Calculated properties

monoclinic RbLi2Ga2B3O9 (P2/c, #13) was studied in r2SCAN shifted to the HSE06 gap, where its threshold energy for direct absorption of 1 per micrometer equals 6.60 eV, its calculated absorption onset relative to the band gap equals 0.78 eV, its threshold energy for direct absorption of 10 per micrometer equals 7.67 eV, its absorption coefficient at 589 nm from direct transitions equals 0.00 per μm and its maximum theoretical PV efficiency for a 0.5-micrometer-thick absorber (direct absorption only) equals 0.0 %.